DFT results

With HSE06, we obtain for Ru_Pt× in tetragonal RuPt2 intermetallic in I4/mmm (27-atom supercell) a density of states within about 0.4 eV of the Fermi energy of 0.891 states/eV per atom.
With PBEsol, we obtain for tetragonal TiNb5Mo4Co2 intermetallic in I4mm a transverse elastic wave velocity in the polycrystal of 2.608 km s⁻¹ and a Debye characteristic temperature from elastic data of 352.0 K.
With PBEsol+DMFT, we obtain for tetragonal CrCo5As (chromium cobalt arsenide) in P4/mmm a highest long-lived on-site d-electron moment in the paramagnetic (PM) phase of 0.387 μ_B and a highest instantaneous on-site magnetic moment of the d electrons of 2.031 μ_B.
Calculations on Ba2BiI in R-3m with SevenNet-l3i5 (machine-learned potential) (remark: doubtful: it relaxed to a cell whose proportions differ from the given one's by over 8%; without LO-TO splitting) yield an ω_max(Γ) of 78 cm⁻¹.
Calculations on Ag_Pt (next to 4 Mg and 8 Pt) in tetragonal MgPt6Bi intermetallic in P4/mmm (sublattice concentration 1/24) with r²SCAN yield a substitution energy E_sub of 0.58 eV.
Calculations on orthorhombic PtNi5Al6 intermetallic in Cmmm with HSE06 yield a calculated energy band gap of 0.00 eV.
With BLYP, we obtain for a (11-20) slab of trigonal K2PbSnAs2 (potassium lead tin arsenide) in P3m1 (d_slab = 4.2 Å) an ionization potential of 3.26 eV.
With HSE06+D3, we obtain for a freestanding sheet of rhombohedral La2PbI2 (lanthanum lead iodide) in R-3m (2-layer slab) a calculated smallest valence-to-conduction band gap at the same k-point of 0.830 eV.
Calculations on α-copper(II) orthovanadate with r²SCAN yield a density of states within about 0.4 eV of the Fermi energy of 0.034 states/eV per atom, a spin polarization near E_F of -24.33 % and a largest on-site spin moment of 0.687 μ_B.
Calculations on the (100) surface of Hf3CoGe2 in Pnma (15.8 Å film) with LDA yield an electron work function of 4.42 eV.
Calculations on a (001) slab of cubic PtBiSb (platinum bismuth antimonide) in P213 (d_slab = 9.9 Å) with HSE06 yield a calculated energy band gap of 0.00 eV.
Calculations on Ag_Cu in triclinic Ca4Cu intermetallic in P-1 (sublattice concentration 1/6) with rMS-RPBEl (remark: doubtful: it includes the strain energy of another functional's geometry) yield a substitution energy E_sub of -0.58 eV.
With MACE-MPA-0 (machine-learned potential), we obtain for N_O in tetragonal uranium oxytelluride in P4/nmm (sublattice concentration 1/8) a substitution energy E_sub of 2.55 eV.
With HSE06, we obtain for monoclinic Ta3Mo intermetallic in P21/m a density of states within about 0.2 eV of the Fermi energy of 0.737 states/eV per atom.
Calculations on Sc_Ti (14-fold site) in omega-phase titanium (sublattice concentration 1/36) with BEEF-vdW (remark: doubtful: it includes the strain energy of another functional's geometry) yield a substitution energy E_sub of 0.20 eV.
With LDA, we obtain for a vanadium-for-molybdenum substitution (next to 6 Se) in trigonal Mo3NbSe4Te4 in P3m1 (sublattice concentration 1/9) a density of states within about 0.4 eV of the Fermi energy of 0.461 states/eV per atom.
Calculations on Te_Bi in half-Heusler BiNiSc (sublattice concentration 1/8) with r²SCAN yield an a of 6.194 Å, a mean dopant–neighbour distance over the 4 closest atoms of 2.625 Å and a change in cell volume per atom of -0.749 %.
Calculations on a (110) slab of tetragonal WNi2Cu intermetallic in P4/mmm (d_slab = 7.5 Å) with HSE06 yield an electron work function of 4.51 eV.
With LDA, we obtain for V_Se× (site 1 of 4) in triclinic ordered In0.375Ga0.625Se0.5S0.5 in P1 (32-atom supercell) a calculated largest eigenvalue gap in the neighborhood of the Fermi level of 0.622 eV and a calculated energy gap between occupied and unoccupied states of 0.622 eV.
With PET-MAD-S 1.6 (machine-learned potential), we obtain for monoclinic ordered Cd0.2Hg0.8Se0.2S0.2Te0.6 in Pm a bulk modulus K of 41 GPa.
Calculations on a (010) slab of orthorhombic Mn6Rh5Pd intermetallic in Cmmm (d_slab = 19.1 Å) with HSE06 yield a density of states within about 0.2 eV of the Fermi energy of 0.436 states/eV per atom, a spin polarization near E_F of 16.96 % and a largest on-site spin moment of 4.424 μ_B.
Calculations on a neutral Ni vacancy (next to 3 Mo, 2 Ni and 5 Si) in MoNi2Si3 in Pmc21 (24-atom cell) with r²SCAN yield a density of states within about 0.4 eV of the Fermi energy of 0.274 states/eV per atom.
Calculations on a (11-20) slab of hexagonal CaZnGe (calcium zinc germanide) in P63/mmc (d_slab = 6.4 Å) with r2SCAN+rVV10 yield an electron work function of 4.16 eV.
With GAM, we obtain for orthorhombic Ta3MoRh2Co2 intermetallic in Fmm2 a formation enthalpy of -0.10 eV/atom.
Calculations on Ru_Co in cubic RhCoAl2 intermetallic in Fm-3m (sublattice concentration 1/8) with r²SCAN yield a density of states within about 0.4 eV of the Fermi energy of 0.301 states/eV per atom.
Calculations on a (001) slab of orthorhombic ScTe2 (scandium telluride) in Immm (d_slab = 13.5 Å) with PBEsol yield a γ_surf of 1.32 J m⁻².
With MS0, we obtain for Hf_Sn (site 2 of 2) in rhombohedral tin disulfide in R-3m (sublattice concentration 1/12) (remark: doubtful: it includes the strain energy of another functional's geometry) a substitution energy E_sub of -3.19 eV.
With HSEsol, we obtain for a (100) slab of monoclinic Sc5Co intermetallic in C2/m (d_slab = 10.1 Å) (remark: doubtful: it includes the strain energy of another functional's geometry) a γ_surf of 1.23 J m⁻².
Calculations on the rhombohedral ZrHfCS(11-20) surface in R3m (d_slab = 10.1 Å) with HSE06 yield an electron work function of 3.44 eV.
Calculations on monoclinic NiCu7 intermetallic in P2/m with HSE06 yield a density of states within about 0.4 eV of the Fermi energy of 0.266 states/eV per atom.
Calculations on tetragonal CaIrSn intermetallic in P4/nmm with PBEsol yield a min. optical phonon freq. at Γ (imag. as negative) of 84.47 cm⁻¹.
With HSE06, we obtain for a (100) film of BaMgAu2Zn (about 9 Å thick, with Cd for the outermost Au) a density of states within about 0.2 eV of the Fermi energy of 0.553 states/eV per atom.